Computed values

ScGa(BO3)2 in R-3 by r²SCAN => shear modulus 100 GPa, Young's modulus 257 GPa
NaTaS<sub>5</sub> (001) in P2<sub>1</sub>/c by r²SCAN => surface energy 0.1 J/m2
HfWO4 in I41/amd, temperature: 300, grain: 20, mass of: Hf, mass: 91.2 by Boltzmann equation in r2SCAN+U, with Hf's mass set to 91.2 (remark: without scattering by spins) => lattice thermal conductivity along b at 300 K by the Boltzmann equation in r2SCAN+U, with one element's mass changed 15.02 W/(m K), lattice thermal conductivity along c at 300 K by the Boltzmann equation in r2SCAN+U, with one element's mass changed 15.30 W/(m K), mean lattice thermal conductivity in grains of 20 nm at 300 K by the Boltzmann equation in r2SCAN+U, with one element's mass changed 7.50 W/(m K)
MnGe2O6 in P42/mnm by r2SCAN+U => energy of formation -1.9 eV/atom
anti-Ruddlesden–Popper Ca<sub>4</sub>As<sub>2</sub>O by r²SCAN => volume 23 Å³/atom
PbSb<sub>2</sub>Te<sub>4</sub> in R-3m, temperature: 600, bands: hse06, carriers: electrons, doping: 19 by r2SCAN's bands fitted to HSE06's (with spin-orbit coupling) => band gap of the bands used, in HSE06 with spin-orbit coupling 0.13 eV
chalcopyrite-type ZnGeP<sub>2</sub> (110) by r²SCAN => ionization energy 5.5 eV
Sc<sub>5</sub>PS<sub>4</sub> in Immm by r²SCAN => shear modulus 63 GPa, Young's modulus 158 GPa
K<sub>2</sub>CuNbS<sub>4</sub> in Fddd by strained cells' stresses (r2SCAN+rVV10) => longitudinal modulus, as AMSET was given it 41 GPa
Pt3Au2 in R-3m by r²SCAN => spin polarisation of the current, negative for the minority spin 0.00 %, lowest plasma frequency of any direction 5.81 eV, highest plasma frequency of any direction 7.12 eV, resistivity times mean free path 6.7 10⁻¹⁶ Ω m², resistivity times mean free path, along the best axis 5.7 10⁻¹⁶ Ω m², resistivity times mean free path, along the worst axis 10.2 10⁻¹⁶ Ω m²
HfPdCu in I4mm by Ziman's formula (on r2SCAN's electron-phonon coupling, with PBEsol's spin-orbit correction) => rise of the phonon-limited resistivity with temperature at 300 K in r2SCAN, with any correction for spin-orbit coupling 0.350 % per K
BaTa8O14 in Pbam by HSE => theoretical band gap 1.0 eV
Y2Cu17 in R-3m by r²SCAN => shear modulus 47 GPa, Young's modulus 127 GPa
Ti<sub>3</sub>Co<sub>2</sub>Ga<sub>3</sub> in P4/mmm by r²SCAN => bulk modulus 135 GPa
hübnerite (manganese tungstate) by r²SCAN => density 7.35 g/cm³, energy above competing phases -89 meV/atom, cohesive energy 6.06 eV/atom; vs observed: density = 7.234 g/cm³ (huebnerite, calculated from lattice constants, X-ray cell)
Fe<sub>3</sub>GaSn<sub>2</sub> in P6/mmm by r²SCAN => volume 17 Å³/atom
Sr<sub>4</sub>TiN<sub>4</sub> (011) in P-1 by r2SCAN+rVV10 => surface energy 1.1 J/m2
GdMoO4F in P21/c by r2SCAN+U => shear modulus 37 GPa, Young's modulus 96 GPa
Cu<sub>2</sub>ZnSiTe<sub>4</sub> in I-4, temperature: 300 by Boltzmann equation in r2SCAN => mean lattice thermal conductivity in r2SCAN at 300 K 7.79 W/(m K), lattice thermal conductivity in its worst direction at 300 K by the Boltzmann equation in r2SCAN 7.69 W/(m K), ratio of the best direction's lattice thermal conductivity to the worst's at 300 K by the Boltzmann equation in r2SCAN 1.02, mean width of the phonons, as a share of their frequency, at 300 K by the Boltzmann equation in r2SCAN 1.13 %, share of the lattice thermal conductivity that is tunnelling between modes at 300 K by the Boltzmann equation in r2SCAN 1.04 %
cubic ZnSe by r2SCAN+rVV10 => change of the mean refractive index with pressure -2.91 10⁻³ per GPa, largest stress-optic coefficient 22 per TPa, largest acousto-optic figure of merit for longitudinal sound 6.09 10⁻¹⁵ s³/kg, largest Brillouin figure n⁷p²/ρv 21.6 10⁻⁹ m² s/kg
Ba4LaO5 in I4/m by r²SCAN => density 6.30 g/cm³, energy above competing phases 31 meV/atom, cohesive energy 5.45 eV/atom, states at Fermi level 0.21 per eV per atom
CsSb<sub>5</sub>S<sub>8</sub> in Cm by an optimally tuned hybrid (PBE-based, with a spin-orbit correction) => theoretical excess of the least direct gap over the band gap, by the optimally tuned hybrid 0.04 eV
BiThTe in P4/nmm by r2SCAN+rVV10 => width of the hyperbolic range of photon energy 0.85 eV, chroma C* 8, lightness L* 68.2, redness a* -2, yellowness b* -7, least plasma energy over polarisations 1.29 eV
CaRuO<sub>4</sub> (001) in P-1 by r²SCAN => surface energy 0.5 J/m2